compound	case	functional	IAO partial charge of the central W [e]	IAO charge q(O) of the leaving atom [e]
transition state 2 of the aqueous-phase WO2(OH)-OWO2OH + HF reaction (W–O scission, cluster model of WO3)	4 further explicit waters, etchant at 1 mol/L, a path on which the metal first binds the new group; at this point: W-O breaks	ωB97M-V/SMD//B3LYP-D4	2.14	-0.71